{"formula": "monoclinic Ag₅AuZn₄", "sg": "C2/m", "xc": "r2SCAN meta-GGA", "volume-normalised absorption cross-section of a small spherical particle in water over 400–700 nm [μm²/μm³]": 14, "volume-normalised absorption cross-section of a small spherical particle in water over 700–1350 nm [μm²/μm³]": 2.4}
{"formula": "Sr4CuIn3", "sg": "Pmm2", "xc": "r2SCAN meta-GGA", "volume-normalised absorption cross-section of a small spherical particle in water over 400–700 nm [μm²/μm³]": 32, "volume-normalised absorption cross-section of a small spherical particle in water over 700–1350 nm [μm²/μm³]": 8.3}
{"formula": "orthorhombic LaCu₄Al", "sg": "Cmmm", "xc": "r2SCAN meta-GGA", "volume-normalised absorption cross-section of a small spherical particle in water over 400–700 nm [μm²/μm³]": 26, "volume-normalised absorption cross-section of a small spherical particle in water over 700–1350 nm [μm²/μm³]": 3.4}
{"formula": "monoclinic Ca₂YHfSb₄", "sg": "P2/m", "xc": "r²SCAN+rVV10", "volume-normalised absorption cross-section of a small spherical particle in water over 400–700 nm [μm²/μm³]": 18, "volume-normalised absorption cross-section of a small spherical particle in water over 700–1350 nm [μm²/μm³]": 7.4}